{"formula": "tetragonal Pt₈Y", "sg": "I4/mmm", "case": "neutral Pt vacancy defect, Pt-rich", "xc": "DFT-r2SCAN", "defect formation energy [eV]": 0.56}